Simulation summary

According to DD-PBE0 on HSE06 geometries, a F–In defect pair (F_O–In_Hf) in monoclinic HfO₂ in P2₁/c (charge +1, spin 1/2, on the O site with 3 Hf at a mean 2.08 Å, about C1 symmetry, nucleus: Hf with 7 O at 2.04 to 2.26 Å, 2.26 Å from the atom with the most spin) (remark: the isotropic part lacks core polarization) has a Hf-177 isotropic HFCC of -12.8 MHz and a ¹⁷⁷Hf anisotropic hyperfine parameter b (A∥ = a + 2b) of -0.60 MHz.